Calculated properties

r2SCAN+rVV10 gives P21/c monoclinic ZrO2 with 6.25% Al and 6.25% Y cation-site substitution and 3.12% compensating O-site vacancies (zero stress, one Zr28Al2Y2O62 special quasirandom structure (SQS)) a cell angle beta of 99.3 deg and a crystal volume per cation-sublattice site of 35.12 Å3.
r2SCAN+rVV10 predicts that P21/c monoclinic Hf0.5Zr0.5O2 with 6.25% Gd and 6.25% Ga cation-site substitution and 3.12% compensating O-site vacancies (zero stress, one Hf14Zr14Gd2Ga2O62 special quasirandom structure (SQS)) has a cell angle beta of 98.6 deg and a crystal volume per cation-sublattice site of 34.80 Å3.
r2SCAN+rVV10 predicts that the P21/c monoclinic phase of HfO2 with Lu dopants at 18.8% of cation sites and charge-neutralizing O vacancies at 4.69% of sites (zero stress, one Hf26Lu6O61 special quasirandom structure (SQS)) has a cell angle beta of 98.9 deg and a crystal volume per cation-sublattice site of 34.97 Å3.
r2SCAN+rVV10 predicts that monoclinic (P21/c) ZrO2 with Ge on 6.25% of the cation sites (clamped to the polar phase's (001) plane at +3% biaxial strain, in its own lowest orientation, one quasi-random Zr30Ge2O64 cell) has a cell angle beta of 98.9 deg, a crystal volume per cation-sublattice site of 35.56 Å3 and an in-plane film stress, averaged over the two in-plane directions (tensile > 0) of 4.8 GPa.
r2SCAN+rVV10 gives monoclinic (P21/c) ZrO2 with La on 12.5% of the cation sites and Nb on 12.5% of the cation sites (stress-free, one quasi-random Zr24La4Nb4O64 cell) a cell angle beta of 98.3 deg and a crystal volume per cation-sublattice site of 35.84 Å3.
r2SCAN+rVV10 predicts that the P21/c monoclinic phase of Hf0.5Zr0.5O2 with Al dopants at 12.5% of cation sites and charge-neutralizing O vacancies at 3.12% of sites (zero stress, one Hf14Zr14Al4O62 special quasirandom structure (SQS)) has a cell angle beta of 98.9 deg and a crystal volume per cation-sublattice site of 33.74 Å3.
r2SCAN+rVV10 predicts that m-phase HfO2 (P21/c) with a cerium content of 6.25% of all cations (film constrained in plane to the (001) net of the polar phase, biaxially strained by +2%, own lowest-energy orientation, alloy modeled by one Hf30Ce2O64 SQS) has a cell angle beta of 99.5 deg, a crystal volume per cation-sublattice site of 34.97 Å3 and an in-plane film stress, averaged over the two in-plane directions (tensile > 0) of -0.1 GPa.
r2SCAN+rVV10 gives P21/c monoclinic ZrO2 with 6.25% Al and 3.12% Si cation-site substitution and 1.56% compensating O-site vacancies (zero stress, one Zr29Al2SiO63 special quasirandom structure (SQS)) (remark: the monoclinic phase is strongly distorted) a cell angle beta of 98.8 deg and a crystal volume per cation-sublattice site of 34.70 Å3.
r2SCAN+rVV10 predicts that the P21/c monoclinic phase of Hf0.5Zr0.5O2 with Cd dopants at 6.25% of cation sites and charge-neutralizing O vacancies at 3.12% of sites (zero stress, one Hf15Zr15Cd2O62 special quasirandom structure (SQS)) has a cell angle beta of 99.3 deg and a crystal volume per cation-sublattice site of 34.86 Å3.
r2SCAN+rVV10 predicts that HfO2 (monoclinic, P21/c) (in-plane lattice fixed to the polar phase's (001) plane at +1% biaxial strain, most stable orientation of this phase) has a cell angle beta of 99.1 deg, a crystal volume per cation-sublattice site of 34.41 Å3 and an in-plane film stress, averaged over the two in-plane directions (tensile > 0) of 3.8 GPa.
r2SCAN+rVV10 gives the P21/c monoclinic phase of ZrO2 with Dy dopants at 6.25% of cation sites and charge-neutralizing O vacancies at 1.56% of sites (zero stress, one Zr30Dy2O63 special quasirandom structure (SQS)) a cell angle beta of 99.1 deg and a crystal volume per cation-sublattice site of 35.54 Å3.
r2SCAN+rVV10 gives the P21/c monoclinic phase of Hf0.5Zr0.5O2 with Sb dopants at 6.25% of cation sites and charge-neutralizing O vacancies at 1.56% of sites (zero stress, one Hf15Zr15Sb2O63 special quasirandom structure (SQS)) a cell angle beta of 99.0 deg and a crystal volume per cation-sublattice site of 34.94 Å3.
r2SCAN+rVV10 predicts that Y-doped m-ZrO2 (space group P21/c), 6.25 cat.% Y, with 1.56% compensating and 3.12% uncompensated vacancies on the O sites (zero stress, one Zr30Y2O61 special quasirandom structure (SQS)) has a cell angle beta of 99.0 deg and a crystal volume per cation-sublattice site of 35.37 Å3.
r2SCAN+rVV10 gives O-deficient monoclinic Hf0.25Zr0.75O2 (P21/c) with 6.25% of O sites vacant and uncompensated (zero stress, one Zr24Hf8O60 special quasirandom structure (SQS)) a cell angle beta of 98.8 deg and a crystal volume per cation-sublattice site of 34.56 Å3.
r2SCAN+rVV10 predicts that m-phase HfO2 (P21/c) with a cerium content of 12.5% of all cations (film constrained in plane to the (001) net of the polar phase, biaxially strained by 0%, own lowest-energy orientation, alloy modeled by one Hf28Ce4O64 SQS) has a cell angle beta of 98.3 deg, a crystal volume per cation-sublattice site of 35.02 Å3 and an in-plane film stress, averaged over the two in-plane directions (tensile > 0) of -1.1 GPa.
r2SCAN+rVV10 gives the P21/c monoclinic phase of ZrO2 with Sc dopants at 6.25% of cation sites and charge-neutralizing O vacancies at 1.56% of sites (film constrained in plane to the (001) net of the polar phase, biaxially strained by -1%, own lowest-energy orientation, alloy modeled by one Zr30Sc2O63 SQS) a cell angle beta of 98.3 deg, a crystal volume per cation-sublattice site of 34.38 Å3 and an in-plane film stress, averaged over the two in-plane directions (tensile > 0) of -5.1 GPa.
r2SCAN+rVV10 gives the P21/c monoclinic phase of Hf0.5Zr0.5O2 with Sr dopants at 6.25% of cation sites and charge-neutralizing O vacancies at 3.12% of sites (film constrained in plane to the (001) net of the polar phase, biaxially strained by 0%, own lowest-energy orientation, alloy modeled by one Hf15Zr15Sr2O62 SQS) a cell angle beta of 98.2 deg, a crystal volume per cation-sublattice site of 34.80 Å3 and an in-plane film stress, averaged over the two in-plane directions (tensile > 0) of -0.9 GPa.
r2SCAN+rVV10 predicts that P21/c monoclinic HfO2 with 12.5% Y and 6.25% Ce cation-site substitution and 3.12% compensating O-site vacancies (zero stress, one Hf26Y4Ce2O62 special quasirandom structure (SQS)) has a cell angle beta of 98.7 deg and a crystal volume per cation-sublattice site of 35.60 Å3.
r2SCAN+rVV10 predicts that Sc/Ta co-substituted ZrO2 (monoclinic, P21/c) with cation fractions of 3.12% and 3.12%, respectively (zero stress, one Zr30ScTaO64 special quasirandom structure (SQS)) has a cell angle beta of 99.2 deg and a crystal volume per cation-sublattice site of 34.90 Å3.
r2SCAN+rVV10 gives P21/c monoclinic HfO2 with 6.25% Y and 3.12% Ti cation-site substitution and 1.56% compensating O-site vacancies (zero stress, one Hf29Y2TiO63 special quasirandom structure (SQS)) a cell angle beta of 99.2 deg and a crystal volume per cation-sublattice site of 34.53 Å3.
r2SCAN+rVV10 gives the P21/c monoclinic phase of Hf0.5Zr0.5O2 with Lu dopants at 6.25% of cation sites and charge-neutralizing O vacancies at 1.56% of sites (film constrained in plane to the (001) net of the polar phase, biaxially strained by -2%, own lowest-energy orientation, alloy modeled by one Hf15Zr15Lu2O63 SQS) a cell angle beta of 97.8 deg, a crystal volume per cation-sublattice site of 33.88 Å3 and an in-plane film stress, averaged over the two in-plane directions (tensile > 0) of -9.5 GPa.
r2SCAN+rVV10 gives the P21/c monoclinic phase of HfO2 with Lu dopants at 6.25% of cation sites and charge-neutralizing O vacancies at 1.56% of sites (zero stress, one Hf30Lu2O63 special quasirandom structure (SQS)) a cell angle beta of 99.3 deg and a crystal volume per cation-sublattice site of 34.50 Å3.
r2SCAN+rVV10 gives Sc/Ta co-substituted Hf0.5Zr0.5O2 (monoclinic, P21/c) with cation fractions of 6.25% and 6.25%, respectively (zero stress, one Hf14Zr14Sc2Ta2O64 special quasirandom structure (SQS)) a cell angle beta of 99.2 deg and a crystal volume per cation-sublattice site of 34.38 Å3.
r2SCAN+rVV10 predicts that monoclinic (P21/c) Hf0.5Zr0.5O2 with Gd on 12.5% of the cation sites, Ge on 6.25% of the cation sites and compensating vacancies on 3.12% of the O sites (stress-free, one quasi-random Hf13Zr13Gd4Ge2O62 cell) has a cell angle beta of 99.1 deg and a crystal volume per cation-sublattice site of 35.32 Å3.
r2SCAN+rVV10 predicts that P21/c monoclinic ZrO2 with 6.25% Y and 6.25% Ga cation-site substitution and 3.12% compensating O-site vacancies (zero stress, one Zr28Y2Ga2O62 special quasirandom structure (SQS)) has a cell angle beta of 98.9 deg and a crystal volume per cation-sublattice site of 35.11 Å3.
r2SCAN+rVV10 gives m-phase Hf0.5Zr0.5O2 (P21/c) with a titanium content of 12.5% of all cations (film constrained in plane to the (001) net of the polar phase, biaxially strained by +2%, own lowest-energy orientation, alloy modeled by one Hf14Zr14Ti4O64 SQS) a cell angle beta of 99.5 deg, a crystal volume per cation-sublattice site of 34.18 Å3 and an in-plane film stress, averaged over the two in-plane directions (tensile > 0) of -0.1 GPa.
r2SCAN+rVV10 gives P21/c monoclinic ZrO2 with 6.25% Al and 6.25% Sc cation-site substitution and 3.12% compensating O-site vacancies (zero stress, one Zr28Al2Sc2O62 special quasirandom structure (SQS)) a cell angle beta of 99.2 deg and a crystal volume per cation-sublattice site of 34.61 Å3.
r2SCAN+rVV10 gives monoclinic (P21/c) HfO2 with Sr on 3.12% of the cation sites and compensating vacancies on 1.56% of the O sites (clamped to the polar phase's (001) plane at 0% biaxial strain, in its own lowest orientation, one quasi-random Hf31SrO63 cell) a cell angle beta of 98.5 deg, a crystal volume per cation-sublattice site of 34.24 Å3 and an in-plane film stress, averaged over the two in-plane directions (tensile > 0) of -0.9 GPa.
r2SCAN+rVV10 predicts that P21/c monoclinic ZrO2 with 6.25% La and 3.12% Ge cation-site substitution and 1.56% compensating O-site vacancies (zero stress, one Zr29La2GeO63 special quasirandom structure (SQS)) has a cell angle beta of 98.8 deg and a crystal volume per cation-sublattice site of 35.76 Å3.
r2SCAN+rVV10 gives the P21/c monoclinic phase of HfO2 with Ca dopants at 3.12% of cation sites and charge-neutralizing O vacancies at 1.56% of sites (film constrained in plane to the (001) net of the polar phase, biaxially strained by -3%, own lowest-energy orientation, alloy modeled by one Hf31CaO63 SQS) a cell angle beta of 97.7 deg, a crystal volume per cation-sublattice site of 33.03 Å3 and an in-plane film stress, averaged over the two in-plane directions (tensile > 0) of -14.7 GPa.
r2SCAN+rVV10 gives the monoclinic P21/c phase of HfO2 with 6.25% substitutional Mo on the cation sublattice, compensated by vacancies on 3.12% of the same sublattice (zero stress, one Hf29Mo2O64 special quasirandom structure (SQS)) a cell angle beta of 99.3 deg and a crystal volume per cation-sublattice site of 33.94 Å3.
r2SCAN+rVV10 gives P21/c monoclinic Hf0.5Zr0.5O2 with 3.12% La and 3.12% Y cation-site substitution and 1.56% compensating O-site vacancies (zero stress, one Hf15Zr15LaYO63 special quasirandom structure (SQS)) a cell angle beta of 98.9 deg and a crystal volume per cation-sublattice site of 35.09 Å3.